Computed values

compound & space group & case & method & remark & result \\
\hline
Ti2Rh6H (titanium rhodium hydride) & Fm-3m, cubic & - & PBEsol & - & ρ(300 K) 9.4 micro-ohm cm \\
alpha-LiAlH4 & - & - & HSE06 & - & calculated Eg^dir 6.05 eV \\
ordered Hf0.5Zr0.5Fe2 & F-43m, cubic & - & r2SCAN, at 300 K with vibrations & - & phonon-corrected volume V at room temperature from the r2SCAN meta-GGA 14.82 A^3/atom \\
trirutile Cr2TeO6 & - & temperature: 300 & HSE06 & without scattering by spins & lattice contribution to the thermal conductivity at room temperature, maximum over all directions (Boltzmann transport, HSE06) 55.10 W/m·K; HSE06-BTE average κ_lat at room temperature with no isotope scattering 47.80 W/m·K; κ_lat (a axis, 300 K, HSE06 BTE) 41.43 W/m·K; HSE06 phonon thermal conductivity in the b direction at room temperature from Boltzmann transport theory 41.43 W/m·K; BTE-predicted c-direction phonon thermal conductivity κph at room temperature in HSE06 55.10 W/m·K \\